compound & symmetry & system & method & electron affinity [eV] & lab value \\
\hline
GaN & - & (110) film, thickness ≈ 8 Å, In substituted for the outermost Ga & WC & 4.8 & - \\
MnBiSbTe4 & No. 160 & sheet, 1L & LDA & 4.2 & - \\
corundum-type In2O3 & No. 167 & (0001) facet, 9.8 Å slab & PBE0@PBE & 4.6 & In2O3 (Ia-3): electron affinity = 4.5 eV \\
HfTiO4 & No. 31 & (100) facet, 3.9 Å slab & GGA-PBEsol & 3.3 & - \\
Sb2S3 & - & sheet & rSCAN & 4.3 & - \\
CdSe & - & (10-10) film, about 15 Å thick & RPBE & 4.4 & - \\
CdI2-type MgI2 & - & sheet, N = 4 layers & PBE+D3 & 2.8 & - \\
MgSiO3 & No. 12 & (100) facet, 5.2 Å slab & WC & 3.6 & - \\
Cs2SnI6 & No. 225 & (111) facet, 13.9 Å slab & PBE0@PBE & 4.9 & - \\
skippenite (Bi2Se2Te) & R-3m & sheet, 1 layer & r2SCAN+D3(BJ) & 4.6 & - \\
InGaN2 & - & (11-20) film, ~8 Å thick, indexed on the ordered crystal's axes, outermost In replaced by Y & HSE06@PBE & 2.1 & - \\
wurtzite InN & P63mc & (10-10) surface, 6.2 Å film & RPBE & 4.2 & InN (P63mc): electron affinity = 5.8 eV (approximate value) \\